Calculated properties

compound, symmetry, case, method, remark, solution energy E_sol excluding zero-point energy [eV]
tungsten, "Im-3m, #229", "H trapped at a vacancy, H adjacent to 5 W, relative to the vacancy-free host and H2 gas", r2SCAN meta-GGA, not checked against measurements, 3.22